| formula | case | method | remark | highest Γ-point phonon frequency [cm-1] |
|---|---|---|---|---|
| S2Sn | 2D sheet, +0.75% biaxial strain in its plane | PET-OMat-S (machine-learned potential) | without LO-TO splitting | 342 |